Computed values

## Sr5SnSb2 [No. 63]
HSEsol results
density: 4.55 g/cm³
energy above the lowest-energy combination of other phases: -1 meV per atom

## Cs2ScTiO3N [No. 11], (001) facet
r2SCAN+rVV10 results
surface energy γ: 0.21 J m-2

## Ti3Ru6AlSi2 [No. 12]
DFT-r2SCAN results
formation energy: -0.93 eV per atom

## Fe5Co2Pd5 [No. 123], hydrogen interstitial
DFT-r2SCAN results
binding energy of a single interstitial H atom: -0.21 eV
volume change on inserting one H atom: 2.8 Å³
net spin moment change of the simulation cell after inserting one hydrogen atom: -0.19 Bohr magnetons
loss of net moment upon insertion of a single hydrogen atom: 0.19 Bohr magnetons